Calculated properties

| formula | symmetry | case | theory | remark | E_f [eV] |
|---|---|---|---|---|---|
| Ge4Si5C3 | P3m1 | neutral Si vacancy (site 4 of 5), 48-atom cell, from the pure elements | MACE-MPA-0 (machine-learned potential) | doubtful: a label or description may not fit the structure that was computed | -0.6 |
| In2GaP3 | Pmn21 | neutral P antisite on the In site (PIn) (site 1 of 2), 24-atom cell, chemical potentials of the pure elements | TM | doubtful: it includes the strain energy of another functional's geometry | 2.3 |
| Ti2Cu3Al | P63/mmc | neutral Ti vacancy, 36-atom cell, from the pure elements | PBEsol | - | 2.4 |
| Y3Sc2AlN6 | C2/m | neutral Sc-on-Y antisite (site 2 of 2), 36-atom cell, from the pure elements | HSE06 | doubtful: it includes the strain energy of another functional's geometry | -0.6 |
| LaHf2Pd9 | P4/mmm | neutral La-on-Pd antisite (site 3 of 4), 24-atom cell, from the pure elements | PBEsol | - | 4.4 |
| Ca4Mg | Cc | neutral vacancy on the Mg sublattice (VMg), 30-site supercell, μ_Ca at the Ca-rich limit | r²SCAN | - | 0.6 |
| TiWMo2Si8 | P4/mmm | neutral vacancy on the Si sublattice (VSi) (next to 1 Mo, 5 Si and 4 Ti), 48-atom cell, chemical potentials of the pure elements | r²SCAN | - | 2.4 |
| HfSn3S5Se3 | Pm | neutral vacancy on the Se sublattice (VSe) (next to 1 Hf and 2 Sn), 36-atom cell, chemical potentials of the pure elements | SOGGA11 | doubtful: it includes the strain energy of another functional's geometry | 1.6 |
| Al7As4Sb3 | Imm2 | neutral vacancy on the Al sublattice (VAl) (site 1 of 4), 28-atom cell, chemical potentials of the pure elements | r²SCAN | - | 3.9 |
| Ta5MoN6 | P31m | neutral vacancy on the Ta sublattice (VTa) (6-fold site), 36-atom cell, chemical potentials of the pure elements | SevenNet-l3i5 (machine-learned potential) | - | 3.8 |
| InGa3Te3S | P3m1 | neutral vacancy on the Te sublattice (VTe) (site 2 of 3), 32-atom cell, chemical potentials of the pure elements | rVV10 | - | 2.1 |
| Sr4BiBr5 | C2/m | neutral vacancy on the Br sublattice (VBr) (site 2 of 3), 30-atom cell, chemical potentials of the pure elements | PBEsol | - | 4.2 |
| AcZnPO | R-3m | neutral O interstitial, 32-atom cell, from the pure elements | PBEsol | - | -2.2 |
| NbAuAl2 | P4/mmm | neutral Al antisite on the Nb site (AlNb), 32-atom cell, chemical potentials of the pure elements | WC | doubtful: it includes the strain energy of another functional's geometry | 1.8 |
| Sc4Ga3Ge | Pmm2 | neutral Ge antisite on the Sc site (GeSc) (next to 6 Ga and 1 Ge), 32-atom cell, chemical potentials of the pure elements | LDA | doubtful: it includes the strain energy of another functional's geometry | 2.3 |
| Al3BN2P2 | P3m1 | neutral O interstitial, 32-atom cell, from the pure elements | LDA | doubtful: it includes the strain energy of another functional's geometry | -3.0 |
| Mg2NiAg | Fm-3m | neutral Ag vacancy, 32-atom cell, from the pure elements | HSE06 | doubtful: it includes the strain energy of another functional's geometry | 0.6 |
| MoCo3Si5 | I-4m2 | neutral Co self-interstitial (Co_i), 36-atom cell, chemical potentials of the pure elements | PBEsol | - | -0.6 |
| Fe13Ga9 | C2/m | neutral vacancy on the Fe sublattice (VFe) (site 4 of 6), 44-site supercell, μ_Fe at the Fe-rich limit | r²SCAN | - | 1.1 |
| La2Zn4InGa3 | P-4m2 | neutral N interstitial (N_i), 30-atom cell, chemical potentials of the pure elements | r2SCAN+SOC | doubtful: it includes the strain energy of another functional's geometry | 0.3 |
| Hf2GeAs3 | P-4m2 | neutral vacancy on the As sublattice (VAs) (5-fold site), 24-atom cell, chemical potentials of the pure elements | HSE06 | doubtful: it includes the strain energy of another functional's geometry | 2.3 |
| In2S3 | Fddd | neutral vacancy on the In sublattice (VIn) (site 2 of 2), 40-site supercell, μ_S at the S-rich limit | r²SCAN | - | 3.6 |
| Cd2Zn3Se5 | R3m | neutral Se vacancy (site 4 of 5), 40-atom cell, from the pure elements | r²SCAN | - | 2.7 |
| NaSrLaBr6 | P3 | neutral vacancy on the Br sublattice (VBr) (next to 8 Br, 2 La, 1 Na and 1 Sr), 27-atom cell, chemical potentials of the pure elements | HSE06 | - | 3.6 |